We ran DFT (PBEsol) on orthorhombic La1 Ni1 Pt1 (Imma, #74) and found that its theoretical band gap is 0.00 eV. When tetragonal Mo3 Nb1 Ta2 (P4/mmm, #123) is calculated with DFT (PBEsol) (remark: without LO-TO splitting), the top zone-centre optical mode is 256 cm^-1. We ran DFT (r2SCAN) on kesterite Ag2ZnSiS4 (ε_[110] = +0.8%, uniaxial) and found that its energy relative to the unstrained structure is 0.252 meV atom⁻¹ and its axial stress under uniaxial loading (tensile positive) is 0.488 GPa. When Li3OI (Pm-3m) is calculated with DFT (r2SCAN), the E_form is -1.72 eV/atom. When triclinic In1 S1 Sb2 (P-1, #2) (keeping the InSb2Se lattice) is calculated with DFT (PBEsol), the lowest zone-center optical phonon frequency (negative if imaginary) is 16.62 cm^-1. We ran hybrid DFT (HSE06) on Na2TlInCl4 (P2/m) and found that its theoretical band gap is 3.34 eV. We ran hybrid DFT (HSE06) on TaNb2 (Fd-3m) and found that its density of states N(E) averaged over approximately E_F ± 0.4 eV is 0.710 states/eV per atom, its VRH shear modulus G is 58.15 GPa, its Young's modulus (Voigt–Reuss–Hill average) is 158.9 GPa, its stiffness matrix element C11 is 295.2 GPa, its stiffness matrix element C12 is 148.6 GPa and its stiffness matrix element C44 is 49.78 GPa. We ran DFT (r2SCAN) on monoclinic ordered SrLuCuSe1.5S1.5 (Cm, #8) (ε_[010] = +1.5%, uniaxial) and found that its lowest zone-center optical phonon frequency (negative if imaginary) is 52.32 cm^-1, its mean electronic dielectric constant ε_∞ is 6.372 and its direction-averaged n(0) is 2.524.